First-principles data

Compound & Symmetry & Method & Weak ferromagnetic moment per magnetic atom [Bohr magnetons] & Spin canting angle [°] \\
\hline
PbTcO3 & Imma & PBEsol with spin-orbit coupling & 0.033 & 1.33 \\
MgTiMo$_{2}$O$_{6}$ & Imm2, #44 & r2SCAN with spin-orbit coupling & 0.080 & 1.66 \\